First-principles data

PBEsol predicts that BaSr2S3 (P-3m1) has a ΔHf of -2.18 eV/atom. PBEsol+D3 gives trigonal Se (P3221) (+1.6% biaxial strain in the (0001) plane, other dimensions held) a strain-induced change in total energy of 2.894 meV atom⁻¹ and a mean in-plane stress (negative in compression) of 1.193 GPa. PBE predicts that CdSnSb2 (R3m) (-3% biaxial strain in the (0001) plane) has a mean atomic volume of 35.6 Å^3/atom. PET-OMat-S (machine-learned potential) gives Hf6TaB7 (C2/m) a modulus of rigidity (Hill average) of 79.35 GPa and an aggregate Young's modulus Y (VRH) of 205.8 GPa.